DFT results

We ran r²SCAN on Cr8FeZn3S16 (R3m) and found that its site moments (Fe) is -3.24 μB.
We ran r²SCAN on In3FeY8 (P6_3mc) and found that its site moments (Fe) is 2.48 μB.
When GaFe8Nb3 (R3m) is calculated with r²SCAN, the site moments (Ga) is -0.07 μB.
When TiNi3Pt4 (I4/mmm) is calculated with r²SCAN, the site moments (Ti) is -0.10 μB and the site moments (Pt) is 0.19 μB.
We ran r²SCAN on NaSr2OsO6 (P21/c) and found that its site moments (Os) is 0.42 μB.
We ran r2SCAN+rVV10 on NpCsI6 (R-3m) and found that its site moments (Np) is 3.04 μB and its site moments (I) is -0.12 μB.
When La3RhGa (C2/m) is calculated with r²SCAN, the site moments (Rh) is 0.04 μB.
When Cs3KTc2O8 (C2/m) is calculated with r²SCAN, the site moments (Tc) is 0.41 μB.
We ran r²SCAN on MnTa8 (I4/mmm) and found that its site moments (Mn) is 2.91 μB.
We ran r²SCAN on OsAlCaO6 (P-31c) and found that its site moments (Os) is 0.46 μB and its site moments (O) is 0.03 μB.
We ran r²SCAN on V5Fe6Zn (Immm) and found that its site moments (Zn) is -0.03 μB.
We ran r²SCAN on Ca3Ni2Zn2As4 (P-3m1) and found that its site moments (Ni) is 0.21 μB.
When Yb2CuB2O6 (C2/m) is calculated with r²SCAN, the site moments (Yb) is 0.43 μB and the site moments (Cu) is 0.11 μB.
When LuNpO4 (P4/mmm) is calculated with r2SCAN+U, the site moments (Np) is 1.91 μB and the site moments (O) is -0.04 μB.
When C18H14Cl4CuN4O10 (P-1) is calculated with r2SCAN+rVV10, the site moments (Cu) is 0.72 μB.
We ran r²SCAN on PuPaBa2O6 (P2_1/c) and found that its site moments (Pa) is 0.04 μB and its site moments (Pu) is 4.34 μB.